DFT results

1. ordered W₀.₅Mo₀.₅Te₂ (Pmmn, orthorhombic): rVV10 (remark: doubtful) hole conductivity effective mass (directional harmonic mean) 1.420 mₑ
2. GaAl2B3P6 (P3m1): LDA (remark: doubtful: the gap is so narrow that the bands may be inverted) hole conductivity effective mass (directional harmonic mean) 0.360 mₑ
3. CdZnCa₈O₁₀ (R3̄m, rhombohedral): PBE hole conductivity effective mass (directional harmonic mean) 1.163 mₑ
4. Hf₃SnO₈ (P3m1, trigonal), under biaxial strain of +1.6% in the (0001) plane: LDA (remark: doubtful) hole conductivity effective mass (directional harmonic mean) 1.711 mₑ, strain energy 3.879 meV per atom
5. TaBiCs₄Cl₁₂ (R3̄m, rhombohedral), (0001)-plane biaxial strain: +1%, cell clamped out of plane: WC hole conductivity effective mass (directional harmonic mean) 3.609 mₑ
6. orthorhombic perovskite barium titanate: PBEsol (remark: doubtful) hole conductivity effective mass (directional harmonic mean) 1.152 mₑ
7. ordered Sn₀.₅Si₀.₅O₂ (P2₁/c, monoclinic): revPBE hole conductivity effective mass (directional harmonic mean) 1.472 mₑ
8. B₂NP (P6̄m2, hexagonal), at 1 gigapascals: PBE+D3 hole conductivity effective mass (directional harmonic mean) 0.094 mₑ
9. GeCP2H5I3 (Amm2): PBE+D3(BJ) hole conductivity effective mass (directional harmonic mean) 0.965 mₑ
10. Ga₂S₂Te (I4₁md, tetragonal): PBEsol (remark: doubtful) hole conductivity effective mass (directional harmonic mean) 0.486 mₑ
11. AlGa₂N₃ (P3m1, trigonal), under biaxial strain of +1% in the (0001) plane: PBEsol hole conductivity effective mass (directional harmonic mean) 0.444 mₑ, strain energy 2.993 meV per atom, mean in-plane stress σ_∥ (positive = tensile) 4.419 GPa
12. BiScSb₂Te₆, two-dimensional crystal: PBEsol hole conductivity effective mass (directional harmonic mean) 0.693 mₑ
13. scheelite-type YVO4 (I41/a): r²SCAN hole conductivity effective mass (directional harmonic mean) 2.182 mₑ
14. BST50 (BaSrTi₂O₆) (Pmm2, orthorhombic), uniaxial [001] strain of +2.4%: r²SCAN (remark: doubtful) hole conductivity effective mass (directional harmonic mean) 1.250 mₑ
15. ScInAl2As4 (P3m1), +0.75% biaxial strain in the (0001) plane: LDA hole conductivity effective mass (directional harmonic mean) 0.300 mₑ, strain energy 0.935 meV per atom, mean in-plane stress σ_∥ (positive = tensile) 0.833 GPa
16. rutile (titanium dioxide): r²SCAN hole conductivity effective mass (directional harmonic mean) 2.557 mₑ; vs measured: TiO2 (anatase, I41/amd): hole mass 0.8 m_e (298 K)